Calculated properties

r2SCAN+rVV10 gives the band of the torsion of OH bonded to Hf (one mode per cell) at the reacting site before the step Hf-O-H* + SiH3(NiPr2) → Hf-O-SiH3* + HNiPr2 (earlier: HfCl4 binds at O-H and loses Cl as HCl, then H2O replaces the grafted group's Cl with OH, releasing HCl (three times)) on α-cristobalite SiO2(101) with 4.9 single silanols per nm² (1.6 nm² cell) (remark: less sure, as it couples to atoms that were held) a weight of the assigned motion in the band of 79 %.